According to DFT-PBEsol, SrLaAuSTe2 (Cmcm) (+0.8% biaxial strain in the (001) plane) (remark: doubtful) has an average electronic part of the relative permittivity of 10.22 and a long-wavelength index of refraction (isotropic average) of 3.198. At the DFT-PBEsol level, tetragonal Al$_2$Se$_3$ (I4$_1$md) shows an average electronic part of the relative permittivity of 5.298, a long-wavelength index of refraction (isotropic average) of 2.302 and an optical anisotropy Δn (n$_e$ − n$_o$) of -0.066. At the DFT-r2SCAN level, tetragonal HgTl$_2$Cl$_2$ (I4/mmm) shows an average electronic part of the relative permittivity of 4.089 and a long-wavelength index of refraction (isotropic average) of 2.022. According to DFT-r2SCAN, trigonal RbCdSbBr₆ (P312) has an average electronic part of the relative permittivity of 3.428, a long-wavelength index of refraction (isotropic average) of 1.851 and an optical anisotropy Δn (n$_e$ − n$_o$) of -0.209. At the DFT-PBEsol level, tetragonal Cs$_2$AgCl$_7$ (I4/mmm) (remark: doubtful) shows an average electronic part of the relative permittivity of 5.898 and a long-wavelength index of refraction (isotropic average) of 2.429. At the DFT-PBEsol level, triclinic MgBi$_4$O$_8$ (P$\bar{1}$) (remark: doubtful) shows an average electronic part of the relative permittivity of 8.047 and a long-wavelength index of refraction (isotropic average) of 2.837. According to DFT (LDA), cubic Sr$_3$NF$_3$ (Pm$\bar{3}$m) (remark: doubtful) has an average electronic part of the relative permittivity of 3.844 and a long-wavelength index of refraction (isotropic average) of 1.960. According to DFT-PBEsol, Mg2Zn3STe4 (R3m) (+0.5% biaxial strain in the (11-20) plane) (remark: doubtful) has an average electronic part of the relative permittivity of 7.334 and a long-wavelength index of refraction (isotropic average) of 2.708. According to AK13, orthorhombic SrScInO$_4$ (Cmc2$_1$) has an average electronic part of the relative permittivity of 4.048 and a long-wavelength index of refraction (isotropic average) of 2.012. At the DFT-PBEsol level, rhombohedral ScKTe$_2$ (R3m) (remark: doubtful) shows an average electronic part of the relative permittivity of 7.820 and a long-wavelength index of refraction (isotropic average) of 2.796. At the DFT-PBEsol level, rhombohedral PbZrO$_3$ (R$\bar{3}$) shows an average electronic part of the relative permittivity of 5.326, a long-wavelength index of refraction (isotropic average) of 2.308 and an optical anisotropy Δn (n$_e$ − n$_o$) of -0.106. As measured, PbZrO3 (Pbam) has an electronic permittivity of 4.8 and a refractive index of 2.2 (at 589 nm, greatest principal value). According to r²SCAN+D4, tetragonal Sr$_5$SSe$_4$ (I4/mmm) (P = 1 GPa) has an average electronic part of the relative permittivity of 4.648, a long-wavelength index of refraction (isotropic average) of 2.156 and an optical anisotropy Δn (n$_e$ − n$_o$) of -0.002. According to SOGGA, AuScTe2 (I-42d) (remark: doubtful) has an average electronic part of the relative permittivity of 12.28 and a long-wavelength index of refraction (isotropic average) of 3.504. According to DFT-PBEsol, monoclinic Sr$_2$La$_2$O$_2$Te$_3$ (C2/m) (remark: doubtful) has an average electronic part of the relative permittivity of 7.050 and a long-wavelength index of refraction (isotropic average) of 2.655. According to DFT-PBEsol, orthorhombic CdZn$_7$Se$_2$Te$_6$ (Pmm2) (under biaxial strain of +1.6% in the (010) plane, other dimensions fixed) (remark: doubtful) has an average electronic part of the relative permittivity of 8.986 and a long-wavelength index of refraction (isotropic average) of 2.998. According to DFT (LDA), CaH4O2Br2 (C2/m) has an average electronic part of the relative permittivity of 2.564 and a long-wavelength index of refraction (isotropic average) of 1.601. At the DFT-PBEsol level, rhombohedral Zn$_5$SSe$_4$ (R3m) ((11$\bar{2}$0) in-plane biaxial strain of -2.4%) (remark: doubtful) shows an average electronic part of the relative permittivity of 7.132 and a long-wavelength index of refraction (isotropic average) of 2.671. According to AK13, monoclinic Ca$_3$WO$_6$ (C2/m) (-3% [100] uniaxial strain) has an average electronic part of the relative permittivity of 3.841 and a long-wavelength index of refraction (isotropic average) of 1.960. According to DFT-r2SCAN, tetragonal Cs$_2$Ca$_2$AsSb (P4mm) has an average electronic part of the relative permittivity of 5.515, a long-wavelength index of refraction (isotropic average) of 2.348 and an optical anisotropy Δn (n$_e$ − n$_o$) of -0.093. At the DFT-PBEsol level, Cd2MgSeTe2 (Imm2) (remark: doubtful) shows an average electronic part of the relative permittivity of 7.369, a mean phonon thermal conductivity κ$_{ph}$ at a temperature of 300 K of 3.865 W/m·K, an orientation-averaged phonon thermal conductivity at 300 K for isotopically pure material of 3.934 W/m·K and a long-wavelength index of refraction (isotropic average) of 2.715. According to DFT-PBEsol, InAl2N3 (P3m1) (+1.5% biaxial strain in the (10-10) plane) (remark: doubtful) has an average electronic part of the relative permittivity of 5.816 and a long-wavelength index of refraction (isotropic average) of 2.412. At the r²SCAN+D3(BJ)-ATM level, AgNb3O8 (C2/c) shows an average electronic part of the relative permittivity of 5.797 and a long-wavelength index of refraction (isotropic average) of 2.408. According to DFT-PBEsol, rhombohedral ZnAlSbTe (R3m) (-1% [1$\bar{1}$00] uniaxial strain) (remark: doubtful) has an average electronic part of the relative permittivity of 10.49 and a long-wavelength index of refraction (isotropic average) of 3.239. At the DFT-r2SCAN level, rhombohedral CaZn$_3$Se$_3$Te (R3m) (remark: doubtful) shows an average electronic part of the relative permittivity of 6.026 and a long-wavelength index of refraction (isotropic average) of 2.455. According to DFT-PBEsol, cubic Ti$_4$Pd$_3$PtGe$_4$ (P$\bar{4}$3m) (remark: doubtful) has an average electronic part of the relative permittivity of 20.92 and a long-wavelength index of refraction (isotropic average) of 4.574. According to DFT-PBEsol, cubic K$_3$TaTe$_4$ (I$\bar{4}$3m) (remark: doubtful) has an average electronic part of the relative permittivity of 5.884 and a long-wavelength index of refraction (isotropic average) of 2.426. According to DFT-r2SCAN, monoclinic K$_3$CuAg$_2$C$_6$ (C2/m) has an average electronic part of the relative permittivity of 3.427 and a long-wavelength index of refraction (isotropic average) of 1.851. According to r²SCAN+D3(BJ), orthorhombic RbNa$_2$F$_3$ (Immm) has an average electronic part of the relative permittivity of 1.908 and a long-wavelength index of refraction (isotropic average) of 1.381. At the DFT (LDA) level, Li3NbS3Te (R3m) shows an average electronic part of the relative permittivity of 3.579, a long-wavelength index of refraction (isotropic average) of 1.892 and an optical anisotropy Δn (n$_e$ − n$_o$) of 0.101. According to DFT (LDA), orthorhombic NaHO (Cmc2$_1$) has an average electronic part of the relative permittivity of 2.471 and a long-wavelength index of refraction (isotropic average) of 1.572. Measurements on NaHO (orthorhombic, Cmcm) find a refractive index of 1.457 (at 589 nm, least principal value). According to DFT-PBEsol, CsYTlInI6 (R3) has an average electronic part of the relative permittivity of 4.567 and a long-wavelength index of refraction (isotropic average) of 2.137. According to DFT-PBEsol, tetragonal ZrSnO$_4$ (I4$_1$/a) has an average electronic part of the relative permittivity of 5.339, a long-wavelength index of refraction (isotropic average) of 2.311 and an optical anisotropy Δn (n$_e$ − n$_o$) of -0.099.